Formula & Space group & Theory & Result \\
\hline
MgZrP & P4/nmm & r²SCAN & mean Bader effective charge Q$_{B}$ of Mg 1.58 e; mean Bader effective charge Q$_{B}$ of Zr 0.60 e; mean Bader effective charge Q$_{B}$ of P -2.18 e \\
Ca$_{5}$Zn$_{4}$ intermetallic & No. 12 & r²SCAN & mean Bader effective charge Q$_{B}$ of Ca 1.26 e; mean Bader effective charge Q$_{B}$ of Zn -1.58 e \\
C$_{5}$H$_{3}$ClCuN$_{2}$O$_{2}$ & No. 57 & r2SCAN+rVV10 & mean Bader effective charge Q$_{B}$ of Cu 1.18 e; mean Bader effective charge Q$_{B}$ of C 0.83 e; mean Bader effective charge Q$_{B}$ of O -1.21 e; mean Bader effective charge Q$_{B}$ of N -1.32 e; mean Bader effective charge Q$_{B}$ of H 0.15 e; mean Bader effective charge Q$_{B}$ of Cl -0.73 e \\
Zr2VFe5B2 & P4/mbm & r²SCAN & mean Bader effective charge Q$_{B}$ of Zr 1.52 e; mean Bader effective charge Q$_{B}$ of V 0.81 e; mean Bader effective charge Q$_{B}$ of Fe -0.41 e; mean Bader effective charge Q$_{B}$ of B -0.89 e \\
AgAuAl intermetallic & No. 187 & r²SCAN & mean Bader effective charge Q$_{B}$ of Ag -0.07 e; mean Bader effective charge Q$_{B}$ of Au -1.29 e; mean Bader effective charge Q$_{B}$ of Al 1.36 e \\
yttrium scandium iodide YScI$_{6}$ & No. 5 & r2SCAN+rVV10 & mean Bader effective charge Q$_{B}$ of Y 1.97 e; mean Bader effective charge Q$_{B}$ of Sc 1.81 e; mean Bader effective charge Q$_{B}$ of I -0.63 e \\
tantalum iron germanide Ta$_{4}$Fe$_{7}$Ge$_{6}$ & No. 229 & r²SCAN & mean Bader effective charge Q$_{B}$ of Ta 1.20 e; mean Bader effective charge Q$_{B}$ of Fe -0.11 e; mean Bader effective charge Q$_{B}$ of Ge -0.67 e \\
ordered Ba$_{1.5}$Sr$_{0.5}$GeO$_{4}$ & No. 164 & r²SCAN & mean Bader effective charge Q$_{B}$ of Ba 1.61 e; mean Bader effective charge Q$_{B}$ of Sr 1.60 e; mean Bader effective charge Q$_{B}$ of Ge 2.40 e; mean Bader effective charge Q$_{B}$ of O -1.40 e \\